Computed values

Calculations on a Cl atom (in Cl3Si; bonded to Si) of the adsorbed product of the step SiCl3* → SiCl2* + Cl* (earlier: Si2Cl6 dissociates at its bond to SiCl3; SiCl3 = trichlorosilyl) on bare α-Al2O3(0001) (coverage 0.73 per nm²) with r2SCAN on r2SCAN+rVV10 geometries (remark: the product may have lower forms) yield a ground-state QTAIM charge of Cl of -0.74 e, a final-state partial charge on Cl from Bader analysis, including the charge of the core hole of 0.01 e and an increase in the adsorbate's Bader electron population with the core hole (an overestimate of the charge transfer) of 0.15.

Calculations on a single Al atom adsorbed on the S side of free-standing 2H Janus MoSSe monolayer with rev-vdW-DF2 (remark: depends on the cell's size; a carrier spreads over the cell; such values missed their lab check) yield a transition level ε(+/0) measured from the VBM of 1.22 eV, a transition level ε(+/0) measured down from the CBM of 0.39 eV and a (+1/0) charge transition level relative to the vacuum level of -4.64 eV.